crystal; symmetry; theory; electron density of states mass [m_e]; effective density of conduction states at 300 K [per cm³]; distance to the next conduction band [eV]; hole mass [m_e]; hole density of states mass [m_e]; effective density of valence states at 300 K [per cm³]
orthorhombic PdY2O4; Pbca; DFT-r2SCAN; 5.0; 2.8e+20; 0.00; 2.2; 11; 9.6e+20